Task: estimate the one-shot HSE06 on r²SCAN+rVV10 orbitals and geometries result for a slab model of the monoclinic ZrO$_2$ (001) surface (P21/c, free-standing, 6 cation layers) (p(2×1), clean surfaces, 2 Y on Zr sites plus 1 O vacancy per 54 Å², dopants one cation layer below the surface) (remark: the same calculation in r2SCAN+rVV10 missed its lab check; includes a lasting rearrangement of the host; the doped film is only metastable with the dopants in the middle).
Answer: ΔE$_{seg}$ of Y from the middle of the slab (favorable if < 0) -0.622 eV per Y